First-principles data

Formula, Case, Method, Remark, Result
amorphous InGaZnO4 with 6.9 OH per nm², "reaction O-[C3H9Si]* + Hf(NMe2)4 → O-Hf(NMe2)3* + [C3H9Si]NMe2 (Hf(NMe2)4 = tetrakis(dimethylamido)hafnium) at a full inhibitor layer of (dimethylamino)trimethylsilane (bound by SiMe3(NMe2) + H* → SiC3H9* + C2H7N; 3.4 per nm²), less one molecule per cell,, 1.16 nm² cell", r²SCAN+rVV10, one patch of a glass that a learned potential made; the slab has a lower form, Bader charge on the reacting O atom in the transition state -1.41 e; Bader charge on the reacting Si atom in the transition state 3.01 e; Bader charge on the reacting Hf atom in the transition state 2.48 e; Bader charge on the reacting N atom in the transition state -1.42 e
Ca-doped rock-salt MgO (4 Ca replacing Mg in 16 formula units), "one quasi-random cell, stress-free, space group P1, pseudocubic axes a ≤ b ≤ c", PBEsol on r²SCAN+rVV10 geometries, not checked against measurements, a-axis Born effective charge averaged over the Ca atoms 2.30 e; site-averaged b-axis Born effective charge of calcium 2.28 e; average Born effective charge of Ca along the c axis 2.38 e; a-axis Born effective charge averaged over the Mg atoms 2.02 e; site-averaged b-axis Born effective charge of magnesium 2.02 e; average Born effective charge of Mg along the c axis 2.02 e
gaseous W4Cl16S4 in the saturated vapor over solid W4Cl16S4, "molecular crystal, space group P21/c, 2 formula units per primitive cell", PBE0-D4//rev-vdW-DF2, the same calculation in rev-vdW-DF2 missed its lab check on differences between like compounds; melting and decomposition are ignored, vapour-phase mole fraction at the temperature where the vapour pressure reaches 1 Torr 1.9e-19
polar orthorhombic (Pca21) HfO2 with Ti on 9.38% of the cation sites, "stress-free, one quasi-random Hf29Ti3O64 cell, single domain, axis 1 the long one and 3 along the polarization as counted from fluorite", GGA-PBEsol, not checked against measurements, elastic stiffness C44 85 GPa; elastic stiffness C55 80 GPa; elastic stiffness C66 125 GPa